Calculated properties

Within HSE03, LuCl3 (P63/m) (on the lattice of LaCl3) is found to have a calculated smallest direct gap of 5.692 eV.
SnC2Si9 (P3) (biaxial ε∥ = +2%, (0001) plane) was studied in GFN1-xTB (tight binding), where its calculated smallest direct gap equals 0.862 eV.
Li8HfO6 (R-3) (at 12 gigapascals) was studied in HSE06@PBE, where its calculated smallest direct gap equals 7.841 eV.
ScIn3O6 (P-3m1) was studied in HSEsol, where its calculated smallest direct gap equals 2.477 eV.